Computed values

At the r²SCAN+rVV10 level, the reaction [C4H9O3P]H* + MoF6 → [C4H9O3P]MoF5* + HF at a full inhibitor layer of butylphosphonic acid (bound by BuPO3H2 → PC4H10O3* + ½ H2; 5.9 per nm²), less one molecule per cell, on bare (110) face of molybdenum (A = 1.54 nm² per cell) (remark: not checked against measurements; the reference layer relaxed to a lower form) shows a reaction energy between isolated reactants and isolated products of -1.11 eV. According to rev-vdW-DF2//r²SCAN+rVV10, the reaction OMe* + MoOCl4 → Cl* + MoOCl3(OMe) on alpha-cristobalite SiO2(101) with 4.9 surface OCH3 sites/nm² (A = 1.63 nm² per cell) (remark: not checked against measurements) has a ΔE_rxn (separated reactants → adsorbed products) of -0.27 eV, a reaction energy between isolated reactants and isolated products of 0.05 eV and a ΔE_des (gaseous product) of 0.31 eV. According to rev-vdW-DF2//r²SCAN+rVV10, the reaction Ir(MeCp)(chd) → Ir(MeCp)* + chd* (Ir(MeCp)(chd) = (1,3-cyclohexadiene)(methylcyclopentadienyl)iridium) on bare (111) face of copper (A = 0.88 nm² per cell) (remark: not checked against measurements) has a ΔE_rxn (separated reactants → adsorbed products) of -0.71 eV. According to rev-vdW-DF2//r²SCAN+rVV10, the reaction [C4H7O]* + Mo(cht)(CO)3 → [C4H7O]Mo(cht)(CO)2* + CO (Mo(cht)(CO)3 = tricarbonyl(cycloheptatriene)molybdenum) at a full inhibitor layer of butanal (bound by butanal → C4H7O* + ½ H2; 4.0 per nm²), less one molecule per cell, on bare (110) face of tungsten (A = 1.48 nm² per cell) (remark: not checked against measurements; a spectator ligand has slipped on or left its metal) has a ΔE_rxn (separated reactants → adsorbed products) of -0.97 eV. According to optB88-vdW//r²SCAN+rVV10, the reaction MoF6 → MoF5* + F* on bare CoSi2(111) with the surface stacking sequence Si/Co/Si (A = 1.10 nm² per cell) (remark: not checked against measurements; a structure isn't fully relaxed; other bonds change too) has a ΔE_rxn (separated reactants → adsorbed products) of -2.44 eV. According to r²SCAN+rVV10, the reaction HfCp2Me2 → Hf(C5H5)Me2* + C5H5* (HfCp2Me2 = bis(cyclopentadienyl)dimethylhafnium) at a full inhibitor layer of bis(dimethylamino)dimethylsilane (bound by SiMe2(NMe2)2 → SiC6H17N2* + ½ H2; 1.9 per nm²), less one molecule per cell, on bare (0001) face of ruthenium (A = 1.57 nm² per cell) (remark: not checked against measurements; a product has no bond to the surface, and might desorb) has a ΔE_rxn (separated reactants → adsorbed products) of -0.54 eV. According to ωB97M-V//r²SCAN+rVV10, the reaction Ru(tmm)(CO)3 → Ru(tmm)(CO)2* + CO (Ru(tmm)(CO)3 = tricarbonyl(trimethylenemethane)ruthenium) at a full inhibitor layer of pinacolborane (bound by HBpin + H* → BC6H12O2* + H2; 1.7 per nm²), less one molecule per cell, on a-Si3N4 slab terminated by NH2 (4.3 nm⁻²) and NH (4.3 nm⁻²) (A = 1.16 nm² per cell) (remark: not checked against measurements; its edge-sharing tetrahedra may be unusually reactive; one patch of a glass that a learned potential made; the slab has a lower form) has a ΔE_rxn (separated reactants → adsorbed products) of -0.29 eV and a reaction energy between isolated reactants and isolated products of 0.06 eV. At the optB88-vdW//r²SCAN+rVV10 level, the reaction Mo(NtBu)2(NMe2)2 → Mo(NtBu)2(NMe2)* + NMe2* (Mo(NtBu)2(NMe2)2 = bis(tert-butylimido)bis(dimethylamido)molybdenum) on bare (0001) face of cobalt (A = 1.47 nm² per cell) (remark: not checked against measurements) shows a ΔE_rxn (separated reactants → adsorbed products) of -3.21 eV. At the r²SCAN+rVV10 level, the reaction MoCl5 → MoCl3* + Cl* + Cl* (in which further bonds part too) on bare tetragonal W2N(001) in the β-Mo2N structure (A = 1.46 nm² per cell) (remark: not checked against measurements; other bonds change too; the slab has a lower form) shows a ΔE, separated reactants → adsorbed products, annealed surface of -8.47 eV. According to r²SCAN+rVV10, the reaction N-H* + Hf(NMe2)4 → N-Hf(NMe2)3* + HNMe2 (Hf(NMe2)4 = tetrakis(dimethylamido)hafnium) on theta-TaN(0001), NH-terminated, with NH filling all sites of the next N layer (A = 0.89 nm² per cell) (remark: not checked against measurements; its electronic state is in doubt) has a reaction energy between isolated reactants and isolated products of -1.12 eV. At the HSE06-D3(BJ)//r²SCAN+rVV10 level, the reaction Si-H* + HfCl4 → Si-HfCl3* + HCl on Si(100)-(2×1):NH2,H (one pair per dimer, NH2 confined to one side of the dimer row) (A = 1.18 nm² per cell) (remark: not checked against measurements) shows a ΔE_rxn (separated reactants → adsorbed products) of 0.13 eV, a reaction energy between isolated reactants and isolated products of 0.52 eV, a ΔE_rxn (separated reactants → separated products, surface annealed) of 0.31 eV and a ΔE_des (gaseous product) of 0.39 eV. According to r²SCAN+rVV10, the reaction Ge-H* + GeCl4 → Ge-Cl* + GeHCl3 on H-covered Si0.5Ge0.5(100)-(2×1) in which both atoms of every dimer carry one H each (A = 1.22 nm² per cell) (remark: not checked against measurements; one random arrangement of the alloy) has a ΔE_rxn (separated reactants → adsorbed products) of -0.55 eV, a reaction energy between isolated reactants and isolated products of -0.24 eV and a ΔE_des (gaseous product) of 0.31 eV. According to r²SCAN+rVV10, the reaction Ru(cymene)(chd·H)* + H2 → RuH(cymene)* + chd·H2 on hydroxylated monoclinic ZrO2(-111), with 4.5 bridging OH per nm², carrying the product of O-H* + Ru(cymene)(chd) → O-Ru(cymene)(chd·H)* (A = 1.33 nm² per cell) (remark: not checked against measurements) has a ΔE_rxn (separated reactants → adsorbed products) of 0.30 eV, a reaction energy between isolated reactants and isolated products of 1.40 eV and a ΔE_des (gaseous product) of 1.10 eV. According to r²SCAN+rVV10, the reaction [CH3O]* + Mo(CO)6 → [CH3O]Mo(CO)5* + CO at a full inhibitor layer of trimethoxy(propyl)silane (bound by Si(nPr)(OMe)3 → SiC5H13O2* + CH3O*; 1.7 per nm²) on bare TiN(100) surface (A = 1.78 nm² per cell) (remark: not checked against measurements) has a ΔE_rxn (separated reactants → adsorbed products) of -0.02 eV. At the rev-vdW-DF2//r²SCAN+rVV10 level, the reaction MoCl5 → MoCl4* + Cl* at a full inhibitor layer of acetic acid (bound by AcOH + OH* → C2H3O2* + H2O; 4.1 per nm²), less one molecule per cell, on a-MoO3 surface (4.1 OH nm⁻²) representing the native oxide of molybdenum (A = 1.46 nm² per cell) (remark: not checked against measurements; a product has no bond to the surface, and might desorb; a structure isn't fully relaxed; may be too low, as electrons probably enter the slab's coarsely sampled conduction band; one patch of a glass that a learned potential made; the reference layer relaxed to a lower form) shows a ΔE_rxn (separated reactants → adsorbed products) of -1.28 eV. At the ωB97M-V//r²SCAN+rVV10 level, the reaction O-H* + HfCpCl3 → O-Hf(C5H5)Cl2* + HCl (HfCpCl3 = trichloro(cyclopentadienyl)hafnium) at a full inhibitor layer of acetic acid (bound by AcOH + OH* → C2H3O2* + H2O; 6.7 per nm²), less one molecule per cell, on amorphous HfO2 with 6.7 OH per nm² (1.19 nm² cell) (remark: not checked against measurements; a surface atom is drawn up, over an unknown barrier; one patch of a glass that a learned potential made) shows a ΔE_rxn (separated reactants → adsorbed products) of 0.46 eV and a reaction energy between isolated reactants and isolated products of 0.81 eV. According to rev-vdW-DF2//r²SCAN+rVV10, the reaction [C4H9S]* + MoCl5 → Cl* + [C4H9S]MoCl4 at a full inhibitor layer of butanethiol (bound by BuSH → C4H9S* + ½ H2; 6.5 per nm²), less one molecule per cell, on bare NiAl(110) surface (A = 0.92 nm² per cell) (remark: not checked against measurements; the reference layer relaxed to a lower form) has a reaction energy between isolated reactants and isolated products of -0.50 eV. According to r²SCAN+rVV10, the reaction O-H* + MoCl5 → O-MoCl4* + HCl at a full inhibitor layer of acetic acid (bound by AcOH + OH* → C2H3O2* + H2O; 3.4 per nm²) on model native oxide of W: a-WO3, 4.1 OH nm⁻² (A = 1.46 nm² per cell) (remark: not checked against measurements; a product has no bond to the surface, and might desorb; a surface atom is drawn up, over an unknown barrier; may be too low, as electrons probably enter the slab's coarsely sampled conduction band; one patch of a glass that a learned potential made) has a ΔE_rxn (separated reactants → adsorbed products) of -0.69 eV and a reaction energy between isolated reactants and isolated products of -0.32 eV. According to RPBE//r²SCAN+rVV10, the reaction Hf(NMe2)4 → C8H23HfN4* + H* (by C-H scission; Hf(NMe2)4 = tetrakis(dimethylamido)hafnium) on pristine NiSi(010) in the Pnma setting, where b is the smallest lattice parameter (A = 1.13 nm² per cell) (remark: not checked against measurements; the slab has a lower form) has a ΔE_rxn (separated reactants → adsorbed products) of 1.07 eV. At the r²SCAN+rVV10 level, the reaction MoO2Cl2 → MoO2Cl* + Cl* at a full inhibitor layer of (dimethylamino)trimethylsilane (bound by SiMe3(NMe2) → SiC5H14N* + ½ H2; 1.9 per nm²) on bare Ir(111) (1.59 nm² cell) (remark: not checked against measurements; the inhibitors move aside, over an unknown barrier) shows a ΔE_rxn (separated reactants → adsorbed products) of -1.57 eV. According to ωB97M-V//r²SCAN+rVV10, the reaction MoOCl3* + H2 → MoHCl3(OH)* on AlN(0001) with θ(NH2) = 0.75 and θ(NH3) = 0.25 on top-layer Al, holding the chemisorbed fragment from N-H* + MoOCl4 → N-MoOCl3* + HCl (A = 1.00 nm² per cell) (remark: not checked against measurements; the polar slab has an unscreened field; the precursor's own reaction is doubtful) has a ΔE_rxn (separated reactants → adsorbed products) of 0.33 eV.